Calculated properties

At the LDA+SOC level, the (100) surface of PdFeOTe (P4/nmm) (5.8 Å film) shows a density of states within about 0.2 eV of the Fermi energy of 0.800 states/eV per atom, a largest atomic spin magnetic moment of 3.080 Bohr magnetons and a largest orbital moment magnitude on any atom of 0.056 Bohr magnetons.
At the MVS level, Pd1 Pt4 Zn5 (No. 123) shows a density of states within about 0.2 eV of the Fermi energy of 0.213 states/eV per atom.
According to LDA, a (110) slab of In2 La1 Y3 (t_film ≈ 9 Å, surface ∥ parent {10-10}_hex) has a density of states within about 0.2 eV of the Fermi energy of 1.038 states/eV per atom.
According to LDA, the (100) surface of In4Sn (P4/nbm) (12.9 Å film) (remark: doubtful) has a density of states within about 0.2 eV of the Fermi energy of 0.533 states/eV per atom.
At the r2SCAN level, a (010) slab of B4 Mn1 (approximately 11 Å thick, with Ga on the outermost B sites) (remark: doubtful) shows a density of states within about 0.2 eV of the Fermi energy of 0.223 states/eV per atom, a DOS spin polarization near EF of 32.94 % and a largest atomic spin magnetic moment of 0.817 Bohr magnetons.
At the r2SCAN level, a Sc1 Si1 Y1(100) slab (No. 139) (t_film = 8.3 Å) shows a density of states within about 0.2 eV of the Fermi energy of 1.284 states/eV per atom.
According to PBEsol, Fe (No. 191) has a density of states within about 0.2 eV of the Fermi energy of 1.755 states/eV per atom, an average Fermi velocity of 2.345 10⁵ m/s and a largest atomic spin magnetic moment of 0.000 Bohr magnetons. Measurements on Fe (γ (fcc)) find an ordered moment of 0.7 μB (for Fe, precipitates in fcc copper, 1.5-4.6 K, neutron diffraction).
According to vdW-DF-C09, an Ag5 Au6 Sn1(010) slab (No. 12) (t_film = 4.4 Å) (remark: doubtful) has a density of states within about 0.2 eV of the Fermi energy of 0.386 states/eV per atom.